Calculated properties

r2SCAN+D3(BJ) run on Bi4Sb2Se9 in Cm finished: effective mass of electrons = 0.15 m_e
WC run on CuAs2O6 in P-1 (remark: doubtful) finished: effective mass of electrons = 4.64 m_e
r2SCAN+D3(BJ) run on C5H3ClN2O2 in P1, external pressure of 4 GPa finished: effective mass of electrons = 1.60 m_e
SCAN+rVV10 run on Rb2PbHfSe4 in P2/m (remark: doubtful) finished: effective mass of electrons = 0.56 m_e
r2SCAN run on InGa3Al2N6 in R3, (11-20) biaxial strain, ε = -2% finished: effective mass of electrons = 0.22 m_e
r2SCAN run on BaLa2Nb2O9 in I4/mmm, ε_[100] = +1%, uniaxial finished: effective mass of electrons = 0.46 m_e
r2SCAN-L run on lead sulfide (PbS) in P63mc finished: effective mass of electrons = 0.22 m_e; vs lab value: PbS (Fm-3m): electron mass = 0.1 m_e
r2SCAN run on MgGeAl2In2O8 in Cm finished: effective mass of electrons = 1.17 m_e